Simulation summary

At the r2SCAN ΔSCF level, a nearest-neighbor S_O–Cu_i pair in monoclinic hafnium dioxide (space group #14) (charge -1, on the O site with 3 Hf at 2.04 to 2.14 Å, atom: Cu with 3 O at 1.97 to 2.42 Å, 1 S at 2.49 Å and 5 Hf at 2.63 to 2.84 Å, part of the defect) (remark: such values missed their lab check, which had only other elements) shows a Cu 2p BE shift referenced to the copper-on-hafnium defect with charge -3 of 2.66 eV, an initial-state component of the Cu 2p XPS chemical shift, referenced to copper substituting for hafnium in the -3 charge state of 3.36 eV and a final-state screening term in ΔEB(Cu 2p) relative to Cu_Hf(q = -3) of -0.70 eV.